Simulation summary

Within BEEF-vdW, rhombohedral Tl2O6BrCl in R3m, #160 is found to have an elastic constant C33 of 12.76 GPa, an elastic constant C44 of 5.51 GPa, a highest zone-centre vibration of the computed cell of 855.0 cm⁻¹, an energy of mixing from TlO3Cl and TlO3Br in the R3m structure of 2.562 meV/atom, a Poisson's ratio (Hill average) of 0.291 and a longitudinal speed of sound in a polycrystal of 2.015 km/s. tetragonal MnGaGe in P4/nmm, #129 was studied in PBEsol+DMFT, where its largest lasting moment of a d shell in the paramagnet equals 2.474 μB and its largest instantaneous moment of a d shell equals 2.945 μB. rhombohedral BaMgS2O8 in R-3, #148 was studied in v2-sregTM, where its electron effective mass equals 0.49 m_e. Within HISS, tetragonal HfZr12Zn3 in P4/mmm, #123 is found to have a density of states within about 0.4 eV of the Fermi level of 0.759 states/eV per atom. Within r2SCAN, rhombohedral TaNb2Se3 in R32, #155 is found to have a computed band gap of 0.00 eV. The (10-10) surface of In2AlAs3 in P-3m1 (6.8 Å film) was studied in LDA, where its computed band gap equals 0.00 eV. rhombohedral La4AgZn2Al in R-3m, #166 was studied in r2SCAN+SOC, where its density of states within about 0.2 eV of the Fermi level equals 0.945 states/eV per atom. A neutral vacancy on the W sublattice (V_{W}) in monoclinic CaWO4 in C2/c, #15 (supercell size: 24 atoms) was studied in GW (G0W0 from r2SCAN), where its computed gap between filled and empty levels equals 3.369 eV.